DFT results

| formula | system | method | remark | shortest Si–H bond length [angstrom] | longest Si–H bond length [angstrom] | d_min(Si_ads–O_surf) [angstrom] | longest adsorbate–surface Si–O bond [angstrom] | vertical offset Δz from the highest non-H atom of the pre-adsorption surface [angstrom] |
|---|---|---|---|---|---|---|---|---|
| clean (101)-oriented anatase-type TiO₂ surface | Si atom (in SiH2; bonded to 2 H, and to 2 O of the surface) of the adsorbed product of the step SiH3* → SiH2* + H* (earlier: SiH3(NiPr2) dissociates at its bond to NiPr2), adsorbed at an areal density of 0.86/nm² | r2SCAN+rVV10 | the product may have lower forms | 1.47 | 1.50 | 1.64 | 1.65 | 0.9 |